Computed values

HSE06 on r²SCAN+rVV10 geometries run on Ge_Ga at the 180° domain wall parallel to (21-30) in hexagonal wurtzite GaN, an IDB* with a kink every 2½ cells, whose step moves those kinks, charge +1, one defect per 87 Å² of wall (remark: not checked against measurements; uncorrected for its images' field, which can attract the wall) finished: Eb to the domain wall (positive if attractive) = 0.104 eV, magnitude of the energy change of the defect from one domain to the other = 0.000 eV
r2SCAN meta-GGA run on tungsten on Al sites in the RuAl(110) / Si-terminated 3C-SiC(111) coincidence interface, one solute atom per 1.64 nm², matched at 13:20 surface cells, rotated by 16.1°, SiC strained by 0.8% and -1.3% (remark: not checked against measurements; an idealized interface, with no sites tried inside the SiC; the host has moments that may be an artifact) finished: E_seg,FS (substitutional site in bulk RuAl, solute on the RuAl fracture surface, negative if favourable) = -0.07 eV
transition-state theory on r²SCAN+rVV10 run on amorphous phase of Zn2SiO4, reaction Zn-O + H2 → Zn-H + H-O of one molecule with one Zn-O bond, at one 1.94 Å bond picked as typical, with the attacked Zn bonded to 4 O, and the leaving O to 1 Si and 2 Zn at angles of 101° and 134° to the bond (remark: not checked against measurements; a learned potential made the glass; other bonds change too; may be several orders of magnitude too high; the search is unsure in glasses with a metal; reducing the cations instead may be far more favourable; no tunnelling or back reaction) finished: decadic logarithm of the rate coefficient in s⁻¹ for a molecule in the site neighbouring the bond at 25 °C = -9.5, common logarithm of the rate per bond in s⁻¹ at sorption equilibrium with 1 bar of gas at 25 °C = -23.8
DD-RSH-CAM run on MgZnSe2 in P-4m2, H on Se's site, an ordered alloy finished: shortest H–Mg separation, defect charge +1 = 1.87 angstrom, displacement of H from the lattice site in charge state +1 = 0.80 angstrom, shortest H–Mg separation, defect charge -1 = 1.78 angstrom, displacement of H from the lattice site in charge state -1 = 1.43 angstrom
r²SCAN ΔSCF on r²SCAN+rVV10 geometries run on amorphous HfO2 surface at a coverage of 6.7 F atoms per nm², surface O atom (bonded to Hf, and to W of the adsorbate; 2.6 Å below the adsorbate-free surface's top heavy atom) beside intact adsorbed WF6, coverage 0.84 per nm² (remark: its lab check passed, but had no case like this; one small patch, and a learned potential made the glass; the surface is metastable, as it has a lower form; a bond of the surface opens) finished: binding energy Eb of the oxygen 1s level with respect to the vacuum level of the surface without adsorbates (calibrated to one measured line) = 536.61 eV, XPS chemical shift of O 1s from the substrate component = 0.98 eV, O 1s CLS in the initial-state approximation, relative to the substrate peak = 0.87 eV, core-hole screening contribution to the O 1s BE shift relative to the substrate signal = 0.11 eV
LAK on r²SCAN geometries run on amorphous oxide of In and Ga in the atomic ratio 1:2, O vacancy with one H 3.7 Å away (charge 0; as H on metal; the missing O was bonded to 3 Ga; the metals nearest to the vacant site are Ga at 1.8 Å, Ga at 1.9 Å, In at 2.7 Å, Ga at 2.9 Å and Ga at 3.8 Å) (remark: not checked against measurements; a learned potential made the glass; this form is never the stable one in HSE06) finished: standard deviation of the full EPR spectrum due to In, Ga and H hyperfine splittings = 109.9 mT, standard deviation of the complete electron paramagnetic resonance line shape from hyperfine coupling to all indium, gallium and hydrogen nuclei but the single largest contributor = 16.5 mT, fractional spin participation ratio in a supercell of approximately 180 atoms = 0.033
r2SCAN meta-GGA run on Ga2O3 (amorphous), Ga atom (bonded to 5 O; 2.88 Å from the defect) at interstitial H (charge -1; as a hydroxyl; nearest metals Ga at 2.5 Å, Ga at 2.5 Å, Ga at 2.7 Å, Ga at 2.9 Å and Ga at 3.1 Å) (remark: not checked against measurements; a learned potential made the glass; metals trap two of the electrons; without the cell's charged background, about 0.2 eV higher per unit of positive charge; with the core hole its sign may differ) finished: Ga 1s XPS binding energy shift (initial-state approximation) referenced to the mean of all Ga sites in the defect-free film = 0.13 eV, Ga 1s BE shift (initial state only, same atom, defective minus pristine) = 0.09 eV
r2SCAN meta-GGA run on cubic Sc2O3 in Ia-3, N on O's site next to N on O's site, charge +1, C2 symmetry, local vibrational mode: the only one, mainly a stretch of N-N (remark: its lab check passed, but had no case like this) finished: change in harmonic vibrational wavenumber upon ¹⁵N labeling of both ¹⁴N atoms in the defect = -37.2 1/cm
r2SCAN meta-GGA run on amorphous oxide of Ga and Zn in the atomic ratio 1:1, O atom (bonded to 2 Ga and 1 Zn; 3.99 Å from the defect) at an O vacancy (charge +2; the missing O was bonded to 2 Ga and 2 Zn; nearest metals Ga at 1.8 Å, Ga at 2.0 Å, Zn at 2.1 Å, Zn at 2.6 Å and Zn at 3.4 Å) (remark: not checked against measurements; a learned potential made the glass; without the cell's charged background, about 0.2 eV higher per unit of positive charge; with the core hole its sign may differ) finished: O 1s XPS binding energy shift (initial-state approximation) referenced to the mean of all O sites in the defect-free film = 0.10 eV, O 1s BE shift (initial state only, same atom, defective minus pristine) = -0.09 eV
r2SCAN meta-GGA run on MoP in P-6m2, interstitial rhenium finished: Bader charge on Re = -0.34 e, μ(Re) = 0 Bohr magnetons, defect relaxation volume = 24.9 Å³, nearest Re–P separation = 2.18 angstrom, nearest Re–Mo separation = 2.47 angstrom
r²SCAN+rVV10 run on single Sc atom on freestanding monolayer 1H-WSe2 with one W and its six coordinating Se atoms removed, at its deepest site finished: out-of-plane distance from the centre plane of the sheet = 0.00 angstrom, Bader charge on the Sc atom = 1.57 e, μ_Sc (Hirshfeld) = 0.07 Bohr magnetons, net magnetic moment (spin) = 1 Bohr magnetons, closest Sc–W distance = 3.01 angstrom
r2SCAN meta-GGA run on Cr at the (530)[001] Σ17 symmetric tilt GB in bcc Mo, one solute atom per 0.87 nm² (remark: not checked against measurements) finished: FS segregation energy with the solute staying at the site exposed by cleavage, substitutional site in bulk Mo as zero (negative = bound) = -0.47 eV
r²SCAN+rVV10 run on amorphous Al2O3 with an unpassivated surface, ligand transfer O* + TiF4 → O-TiF3* + F*, which hands F to a top Al atom (originally bonded to 3 O), 1.11 nm² cell (remark: includes a rearrangement of the surface; one patch of a glass that a learned potential made) finished: F-Al distance of the newly formed bond in the product = 1.66 angstrom, Ti-O distance of the newly formed bond in the product = 1.86 angstrom
a mean-field microkinetic model on optB88-vdW//rev-vdW-DF2 (worse than guessing on published processes) run on Ir(acac)3/NH3 thermal ALD process for Ir on Ir(100), doses: 10 Pa for 2 s then 100 Pa for 10 s, with 5 s purges, acac: acetylacetonate (remark: this model missed its lab check; the model has no sink for the precursor's carbon, so any that stays limits growth; saturation is unsure, as dense layers rebuild the surface; no growth of Ir, with solid C favoured; that may be false, as this functional puts deposition too far uphill) finished: net Ir growth per cycle at 100 °C = 0.00 atoms/nm², net Ir growth per cycle at 200 °C = 0.00 atoms/nm², net Ir growth per cycle at 300 °C = 0.058 atoms/nm²
HSE06 hybrid DFT run on zinc-blende GaAs in F-43m, Mn migration by the interstitial mechanism, path: the lowest for long-range travel, charge +1 finished: diffusion barrier = 0.31 eV
PBEsol on r²SCAN geometries run on interstitial Pt impurity in hydrogenated silicon nitride dielectric (amorphous SiN:H, [H] = 20 at.%), charge 0, mean over cells' lowest sites (remark: not checked against measurements; the glass is a bond-switching model; the glass settled further in some cells) finished: incorporation energy with respect to bulk Pt = 0.35 eV, solution energy with a gas-phase Pt atom as reference = -6.07 eV
GGA-PBEsol run on Ti diffusion along the Σ5 (001) twist GB in fcc Rh (remark: the same calculation in r2SCAN missed its lab check; may depend on the cell's width) finished: E_segr vs the solute in its ground-state site in bulk Rh (<0 = bound) = -0.16 eV
transition-state theory on r²SCAN+rVV10 run on amorphous Al3O3N, reaction Al-N + H2 → Al-H + H-N of one molecule with one Al-N bond, at one 1.97 Å bond picked as typical, with the attacked Al bonded to 3 O and 2 N, and the leaving N to 4 Al at angles of 88°, 98° and 124° to the bond (remark: not checked against measurements; a learned potential made the glass; other bonds change too; may be several orders of magnitude too high; the search is unsure in glasses with a metal; no tunnelling or back reaction) finished: decadic logarithm of the rate coefficient in s⁻¹ for a molecule in the site neighbouring the bond at 25 °C = -14.3, common logarithm of the rate per bond in s⁻¹ at sorption equilibrium with 1 bar of gas at 25 °C = -39.1
HSE06-D3//r²SCAN+rVV10 run on NF3 adsorbed on a freestanding MoS2 monolayer with one S vacancy per 16 top-layer S sites, coverage 0.72 per nm², intact (remark: not checked against measurements; at best metastable, as a reacted form is lower in r2SCAN+rVV10) finished: adsorbate binding energy Eb (more negative = stronger binding) = -0.20 eV
optB88-vdW on rev-vdW-DF2 geometries run on bare Ta(110), ordered monolayer of the alcohol C18H38O (R-OH → RO* + ½ H2, R = octadecyl), 4.35 molecules per nm², 1 per cell (remark: not checked against measurements; noisy by about 0.05 eV) finished: work function of the bare surface = 4.99 eV
r²SCAN-D4/SMD//B3LYP-D4 run on the aqueous cleavage of the Si-Si bond of Si(OH)3-SiH2SiH3 (a cluster model of silicon) by water, 3 further explicit waters, in pure water, associative path (remark: this method missed its lab check) finished: Gibbs free energy of the reactant complex relative to the separated reactants at 25 °C = 3.8 kJ/mol, relative free energy ΔG of the adduct IM1 at 25 °C (separated reactants taken as zero) = 48.3 kJ/mol, ΔG(separated reactants → TS2) at 25 °C (H transfer with Si–Si bond breaking) = 80.0 kJ/mol, Gibbs free energy of the second intermediate (bond cleaved, new group on the central atom) relative to the separated reactants at 25 °C = 44.5 kJ/mol, Gibbs free energy change at 25 °C from the separated reactants to the third transition state (2 H transfers) = 45.6 kJ/mol, ΔG(separated reactants → product complex) at 25 °C = -88.2 kJ/mol
r2SCAN meta-GGA run on AlN, complex formed by nitrogen-site carbon and aluminum-site magnesium, in its lowest form at each charge (remark: the pair may not be bound; not checked against measurements) finished: relaxation volume for q = -2, EF at the VBM = 9.5 Å³, trace of the relaxation volume tensor for q = -2, EF at the CBM = -4.0 Å³, rate of change of the formation energy with equibiaxial tensile strain in (001), charge -2, Fermi level at the top of the valence band = -473 meV/%, formation energy strain slope, uniaxial tension ∥ [100], q = -2, EF − E_VBM = 0 = -169 meV/%
r²SCAN ΔSCF on r²SCAN+rVV10 geometries run on pristine InAs (110) facet, surface In atom (bonded to 3 As, and to C of the adsorbate; 0.1 Å below the adsorbate-free surface's top heavy atom) beside the adsorbed product of the step InMe3 → InMe2* + Me*, coverage 0.64 per nm² (remark: its lab check passed, but had no case like this; its calibration, in a metal, may not carry over; the product may have lower forms) finished: binding energy Eb of the indium 3d5/2 level with respect to the vacuum level of the surface without adsorbates (calibrated to one measured line) = 448.68 eV
HSE06 hybrid DFT run on Ca on Ga's site with added H near the interface of Al2O3 on GaN(0001), 3.3 Å into the GaN from interface 1, the Ga face, (0001), of GaN against Al2O3 (remark: one site in one model; its depth differs with its charge) finished: integrated spin density in charge state 0 = 0.00 Bohr magnetons
LAK on r²SCAN geometries run on amorphous In-Zn oxide (In:Zn = 1:3), Zn atom (bonded to 4 O; 3.23 Å from the defect) at an O vacancy holding one H (charge -1; as H on metal; the missing O was bonded to 1 In and 3 Zn; nearest metals Zn at 1.9 Å, Zn at 2.1 Å, Zn at 2.1 Å, In at 2.2 Å and Zn at 3.1 Å) (remark: such values missed their lab check; a learned potential made the glass; it may ionize in a larger cell; metals trap two of the electrons, and in HSE06 such forms are almost never as stable as charge +1) finished: ⁶⁷Zn quadrupole coupling constant (C_Q) = -27.1 MHz
spin-polarized r²SCAN+rVV10 on geometries relaxed without spin run on FE PbZr0.5Ti0.5O3 (tetragonal, P4mm, (001) orientation) between the Co-terminated faces of two CoAl(001) electrodes shorted together, 16 cation planes thick, ending in (Zr,Ti)O2 below and PbO above, ordered alloy, CsCl-type CoAl strained to fit the film, abrupt single-domain model, polarized away from the top interface (remark: the same calculation in HSE06 missed its lab check; sensitive to spin; a band edge is near the Fermi level in r2SCAN+rVV10, so carriers may spill into the film) finished: n-type SBH (polarization away from the interface) = 1.04 eV, electron Schottky barrier height with polarization pointing toward the interface = 0.16 eV, p-type SBH (polarization away from the interface) = 1.78 eV, depth of the valence-band maximum below the electrode Fermi level (P toward the interface) = 2.67 eV
HISS run on O interstitial defect in the vicinity of the orthorhombic HfO2(100)/a-SiO2 interface, 5.6 Å into the orthorhombic HfO2 from interface 2, bonded to 3 Hf + 1 O at charge 0, bonded to 3 Hf at charge -2 (remark: one site in one model; a metastable level in HSE06; the same calculation in HSE06 missed its lab check) finished: position of the 0/-1 level above the valence-band top of orthorhombic HfO2 = 3.59 eV, position of the -1/-2 level above the valence-band top of orthorhombic HfO2 = 2.33 eV
HSE06 ΔSCF run on Si(001) with an overlayer of Al2O3, Al atom (bonded to 3 O at 1.81 to 1.96 Å and 1 Al at 2.66 Å; 1.3 Å from the defect's centre; 4.6 Å into the amorphous Al2O3 from the interface) at an O vacancy (charge 0; 3.8 Å into the amorphous Al2O3 from the interface) in a stack (remark: atoms' shifts narrowly missed their lab check; one small model of the interface; includes a wider rearrangement of the stack; the frozen core made Al's shifts 12% off in test molecules) finished: EB − ⟨EB⟩ for Al 2p (average taken inside the amorphous Al2O3 without the defect) = -0.71 eV
harmonic transition-state theory on r²SCAN+rVV10//rev-vdW-DF2 run on the reaction HfH(NH2)CpCl* → HfH(NH2)(Cp)* + Cl* on Hf/N-terminated HfN(100) (remark: the same calculation in rev-vdW-DF2 missed its lab check on barriers) finished: base-10 logarithm of the forward reaction rate constant in s⁻¹ at 200 °C = 8.9, base-10 logarithm of the forward reaction rate constant in s⁻¹ at 300 °C = 9.6, base-10 logarithm of the forward reaction rate constant in s⁻¹ at 400 °C = 10.1, 300 °C reverse rate constant per site at unit coverages, log10(k/s⁻¹) = 10.4
DD-PBE0 run on interstitial H in amorphous In-Si-O with an In/Si atomic ratio of 14/1, mean over sites, Fermi level at the conduction band minimum, against ½H2 (remark: a learned potential made the glass; not checked against measurements) finished: E_form, charge state +1 = -0.96 eV, formation energy E_form at net charge -1, using only hydride-type structures at net charge -1 = 1.27 eV
a mean-field microkinetic model on rev-vdW-DF2 (worse than guessing on published processes) run on thermal ALD of MoSi2 on Mo/Si-terminated tetragonal MoSi2(110) from Mo((CH3)3CN)2(N(CH3)2)2, then Si2Cl6, then H2, doses: 10 Pa for 2 s then 100 Pa for 10 s then 100 Pa for 10 s, with 5 s purges (remark: this model missed its lab check; growth from the precursor alone may be false; the model has no sink for the precursor's carbon, so any that stays limits growth; some by-products' volatility is assumed; saturation is unsure, as dense layers rebuild the surface; no growth of MoSi2, with solid Si3N4 favoured; that may be false, as this functional puts deposition too far uphill) finished: net Mo growth per cycle at 100 °C = 0.00 atoms/nm², net Si growth per cycle at 100 °C = 0.00 atoms/nm², net Mo growth per cycle at 200 °C = 0.00 atoms/nm², net Si growth per cycle at 200 °C = 0.0079 atoms/nm², net Mo growth per cycle at 300 °C = 0.016 atoms/nm², net Si growth per cycle at 300 °C = 0.032 atoms/nm²
HSE06 on r²SCAN+rVV10 geometries run on La-doped antipolar orthorhombic Pbca HfO2 with 6.25% La on the cation sites and 1.56% charge-compensating O vacancies on the O sites, clamped to the polar phase's (111) plane at -3% biaxial strain, in its own lowest orientation, one quasi-random Hf30La2O63 cell (remark: not checked against measurements) finished: highest occupied state relative to that of the polar Pca2_1 film (anion alignment) = 0.03 eV, E_CBM − E_CBM(polar Pca21 film), aligned at the anions = -0.27 eV